A complex of a germanium-for-yttrium substitution and a nitrogen-for-oxygen substitution (Ge_Y–N_O) in cubic Y2O3 (charge +3, spin 1/2, on the Y site with 6 O at a mean 2.28 Å, about C1 symmetry, nucleus: Y with 6 O at 2.20 to 2.42 Å, 3.27 Å from the atom with the most spin) was studied in HSE (remark: the isotropic part lacks core polarization), where its ⁸⁹Y isotropic hyperfine coupling constant equals -5.80 MHz and its anisotropic ⁸⁹Y hyperfine parameter b (A∥ = a + 2b) equals -0.77 MHz.